According to r²SCAN, Ag<sub>3</sub>Na<sub>2</sub>KO<sub>6</sub> (C2/m) has an average nearest-neighbor distance at the 10-coordinate Na site of 2.693 angstrom.